When the (10-10) face of Ge2Mn6P [P-62m, #189] (16.4 Å thick layer) is calculated with r²SCAN+rVV10, the calculated band gap is 0.0 eV.

When CoSn4 [I41/acd] is calculated with r²SCAN, the calculated band gap is 0.0 eV.